Calculated properties

orthorhombic MoCrMg<sub>2</sub>O<sub>8</sub> (Amm2, no. 38) | DFT-PBEsol | hole effective mass (harmonic mean over directions) 2.471 m₀
ScTaO4 (P-4m2) | DFT-PBEsol | hole effective mass (harmonic mean over directions) 1.201 m₀
orthorhombic TiHf<sub>2</sub>O<sub>6</sub> (Immm, no. 71) | DFT-r2SCAN (remark: doubtful) | hole effective mass (harmonic mean over directions) 0.670 m₀
SrCaTe2 (R-3m) | DFT-PBE | hole effective mass (harmonic mean over directions) 0.343 m₀
monoclinic GaAl<sub>2</sub>In<sub>3</sub>P<sub>3</sub>As<sub>3</sub> (Cm, no. 8), -3% [001] uniaxial strain | DFT-PBEsol | hole effective mass (harmonic mean over directions) 0.208 m₀ | elastic strain energy 6.574 meV/atom | tension-positive uniaxial stress -2.837 GPa
rhombohedral Al<sub>3</sub>ScO<sub>6</sub> (R3, no. 146), (0001) in-plane biaxial strain of -1% | DFT-PBEsol (remark: doubtful) | hole effective mass (harmonic mean over directions) 2.886 m₀
tetragonal GeSc<sub>2</sub>Se<sub>2</sub>Te<sub>2</sub> (I-4m2, no. 119), (001) in-plane biaxial strain of -2.4% | DFT-PBE (remark: doubtful: the gap is so narrow that the bands may be inverted) | hole effective mass (harmonic mean over directions) 0.200 m₀
β-SiBr<sub>4</sub>, +0.75% [001] uniaxial strain | r2SCAN+rVV10 | hole effective mass (harmonic mean over directions) 2.390 m₀